First-principles data

Ga2AlB3N2P4 (Cm, no. 8) by PBEsol (remark: without LO-TO splitting) -> maximum zone-center phonon frequency (no LO-TO splitting) 919 cm^-1
germanium diphosphide (Pa-3, no. 205) by PBEsol (remark: without LO-TO splitting) -> maximum zone-center phonon frequency (no LO-TO splitting) 471 cm^-1
ε-Cu3Sn (Pmmn), -2.4% biaxial strain in the (010) plane by PBEsol (remark: without LO-TO splitting) -> maximum zone-center phonon frequency (no LO-TO splitting) 244 cm^-1
GeSe2O6 (P21/c, no. 14), ε_biax = +1% in the (100) plane, all other strains zero by PBEsol (remark: without LO-TO splitting) -> maximum zone-center phonon frequency (no LO-TO splitting) 814 cm^-1
CaLaAuZn (F-43m, no. 216) by SOGGA (remark: without LO-TO splitting) -> maximum zone-center phonon frequency (no LO-TO splitting) 177 cm^-1
CuAl3As2Se2 (P-4m2, no. 115) by r2SCAN (remark: without LO-TO splitting) -> maximum zone-center phonon frequency (no LO-TO splitting) 404 cm^-1
zinc-blende beryllium sulfide, at a pressure of 4.5 GPa by LDA (remark: without LO-TO splitting) -> maximum zone-center phonon frequency (no LO-TO splitting) 623 cm^-1
BaCu2P4 (Fddd) by r2SCAN (remark: without LO-TO splitting) -> maximum zone-center phonon frequency (no LO-TO splitting) 453 cm^-1